First-principles data

crystal & system & theory & remark & core-level N 1s binding-energy shift (relative to N bonded to C and Mo in gaseous Mo(NtBu)2(NMe2)2) [eV] \\
\hline
α-cristobalite SiO$_2$(101) surface with 4.9 single silanol groups per nm² & N atom (in C12H31MoN4; bonded to C and Mo) of the adsorbed product of the step O-H* + Mo(NtBu)2(NMe2)2 → O-Mo(NtBu)(NHtBu)(NMe2)2*, adsorbate coverage of 0.61 per nm² & HSE06 ΔSCF on r2SCAN+rVV10 geometries & not checked against measurements; the product may have lower forms & 1.36 \\